Computed values

Al2TeSe2 (I41md) was studied in r2SCAN+rVV10, where its bulk modulus equals 28 GPa.
Within r2SCAN+rVV10, Ca5Hg3 (I4/mcm) is found to have a bulk modulus of 33 GPa.
Cs2Bi4Se7 (P21/m) was studied in r2SCAN+rVV10, where its bulk modulus equals 32 GPa.
Within r2SCAN+rVV10, Na3AlAs2 (Ibam) is found to have a bulk modulus of 25 GPa.